Simulation summary

the reaction NiCl2* → NiCl* + Cl* on Si-terminated NiSi2(111) precovered with 15.6 Si per nm² (1.15 nm² cell) was studied in rev-vdW-DF2, where its stretched Ni-Cl bond length in the TS geometry (bond breaking) equals 2.73 Å, its imaginary frequency of the transition state (magnitude, rigid slab) equals 34 cm-1, its Q_ads^TS (Bader, net) equals -1.53 e and its ΔE_ZPE‡ for the forward reaction equals 0.00 eV.